Simulation summary

When Sc at the Σ9 (221)[1-10] symmetric tilt grain boundary in bcc Mo (one solute atom per 0.89 nm²) is calculated with RPBE (remark: only its sign in r2SCAN was checked against measurements), the Rice-Wang embrittlement energy per solute atom, signed negative for embrittlers and positive for cohesion enhancers, solute not redistributed after cleavage is 0.05 eV.
We ran DFT-r2SCAN on interfacial Ni at coincident Mo(110)/Ti(0001) (one solute atom per 1.05 nm², matched at 15:14 surface cells, rotated by 0.4°, Ti strained by 1.4% and -0.6%) (remark: this method missed its lab check; an idealized interface, with no sites tried inside the Ti; the partner has distorted; may depend strongly on the coverage; the host has moments that may be an artifact) and found that its Rice-Wang change in work of separation per solute atom, solute on the Ti fracture surface (negative if embrittling) is 1.29 eV and its Δ(2γ_int), solute on the Ti fracture surface is 0.20 J/m^2.